Formula  Symmetry  Method  Remark  ΔE$_{mix}$ vs. P3m1 MgZnSSe and P3m1 SnZnSSe [meV/atom]
Mg$_2$SnZn$_3$S$_3$Se$_3$  P31m  PET-OMat-S (machine-learned potential)  doubtful: the cell and its end members may not have kept one structure  50.20